Simulation summary

compound & symmetry & case & functional & remark & lattice thermal conductivity within one 100 nm grain (a) [W/(m K)] & lattice thermal conductivity within one 100 nm grain (b) [W/(m K)] & lattice thermal conductivity within one 100 nm grain (c) [W/(m K)] \\
\hline
SrCuAs & P6_3/mmc & at 300 K & r²SCAN & - & 4.3 & 4.3 & 2.9 \\
MgCuAs & P4/nmm & at 300 K & r²SCAN & - & 1.4 & 1.4 & 1.1 \\
Al4Cr2O9 & P-3c1 & at 600 K & r²SCAN+U & - & 8.7 & 8.7 & 7.9 \\
β-CuAlCl4 & - & at 300 K & r²SCAN+rVV10 & - & 0.42 & 0.40 & 0.55 \\
BaCa2Y6O12 & P-6 & at 300 K & r²SCAN & - & 1.6 & 1.6 & 4.8 \\
CrAsSe3 & Pnma & at 300 K & r²SCAN+rVV10 & - & 1.0 & 5.6 & 0.51 \\
CsVS2 & C2/c & at 600 K & r²SCAN+rVV10 & - & 0.66 & 0.35 & 2.2 \\
A7 P & R-3m & at 600 K & r²SCAN+rVV10 & metallic, and in good metals electrons carry most of the heat; by r2SCAN, their part is 19 W/(m K) at 300 K; the lattice part leaves out scattering by electrons, so may be too high & 13 & 13 & 3.7 \\